DFT results

BaSrFe$_{4}$O$_{8}$ (#162), start: r²SCAN
functional: spin-polarised G0W0@r²SCAN (with PBEsol+U's spin-orbit coupling added)
G0W0 quasiparticle band gap including spin-orbit coupling (r2SCAN starting point): 4.21 eV
CBM spin splitting (G0W0+SOC, r²SCAN starting point): 0.00 eV
spin-orbit-corrected offset of the lowest empty d level above E$_{C}$ in single-shot GW starting from r2SCAN: 0.00 eV

NiGeTeO6 (P312), start: r²SCAN
functional: spin-polarised G0W0@r²SCAN (with r²SCAN+U's spin-orbit coupling added)
G0W0 quasiparticle band gap including spin-orbit coupling (r2SCAN starting point): 3.85 eV
CBM spin splitting (G0W0+SOC, r²SCAN starting point): 0.00 eV
spin-orbit-corrected offset of the lowest empty d level above E$_{C}$ in single-shot GW starting from r2SCAN: 1.24 eV

Na$_{4}$CuO$_{3}$ (#9), start: r²SCAN
functional: spin-polarised G0W0@r²SCAN (with r²SCAN+U's spin-orbit coupling added)
G0W0 quasiparticle band gap including spin-orbit coupling (r2SCAN starting point): 2.94 eV
CBM spin splitting (G0W0+SOC, r²SCAN starting point): 0.20 eV

α-manganese dioxide, start: r²SCAN
functional: spin-polarised G0W0@r²SCAN (with PBEsol+U's spin-orbit coupling added)
G0W0 quasiparticle band gap including spin-orbit coupling (r2SCAN starting point): 2.21 eV
CBM spin splitting (G0W0+SOC, r²SCAN starting point): 0.00 eV
spin-orbit-corrected offset of the lowest empty d level above E$_{C}$ in single-shot GW starting from r2SCAN: 0.00 eV

Mn$_{3}$Nb$_{6}$O$_{11}$ (#164), start: r²SCAN
functional: spin-polarised G0W0@r²SCAN (with r²SCAN+U's spin-orbit coupling added)
G0W0 quasiparticle band gap including spin-orbit coupling (r2SCAN starting point): 1.11 eV
CBM spin splitting (G0W0+SOC, r²SCAN starting point): 0.00 eV
spin-orbit-corrected offset of the lowest empty d level above E$_{C}$ in single-shot GW starting from r2SCAN: 0.00 eV

nickel tellurite (NiTeO$_{3}$) (#62), start: r²SCAN
functional: spin-polarised G0W0@r²SCAN (with r²SCAN+U's spin-orbit coupling added)
G0W0 quasiparticle band gap including spin-orbit coupling (r2SCAN starting point): 3.80 eV
CBM spin splitting (G0W0+SOC, r²SCAN starting point): 0.00 eV
spin-orbit-corrected offset of the lowest empty d level above E$_{C}$ in single-shot GW starting from r2SCAN: 0.00 eV

Sr2CuTeO6 (I4/m), start: r²SCAN
functional: spin-polarised G0W0@r²SCAN (with r²SCAN+U's spin-orbit coupling added)
G0W0 quasiparticle band gap including spin-orbit coupling (r2SCAN starting point): 2.38 eV
CBM spin splitting (G0W0+SOC, r²SCAN starting point): 0.00 eV
spin-orbit-corrected offset of the lowest empty d level above E$_{C}$ in single-shot GW starting from r2SCAN: 0.00 eV